1. amorphous InGaZnO_x (In/Ga/Zn molar ratio 1/2/1), Ga atom (neighbours O at 1.84, 1.91, 1.91 and 1.92 Å; nearest metal In at 3.06 Å; 4.52 Å from the defect) at an O vacancy (charge +1; the missing O was bonded to 1 In, 1 Ga and 1 Zn; nearest metals In at 1.9 Å, Zn at 2.0 Å, Ga at 2.7 Å, Zn at 3.4 Å and Ga at 3.5 Å): LAK on r2SCAN geometries (remark: not checked against measurements; a learned potential made the glass; it may ionize in a larger cell; the isotropic part lacks core polarization; this form is never the stable one in HSE06) isotropic average Tr(A)/3 of the ⁶⁹Ga hyperfine tensor 68.1 MHz, smallest-magnitude principal value of the ⁶⁹Ga hyperfine tensor 66.9 MHz, intermediate-magnitude ⁶⁹Ga A-tensor principal component 67.2 MHz, principal ⁶⁹Ga hyperfine coupling constant of largest magnitude 70.2 MHz